{"formula": "Si (elemental silicon)", "case": "N_i defect, charge 0, Cs symmetry", "xc": "PBEsol at r²SCAN's lattice", "mean bond length d_N–Si from the defect N to its 3 nearest Si atoms (64-atom host supercell, 1×1×1 k-mesh) [Å]": 1.759}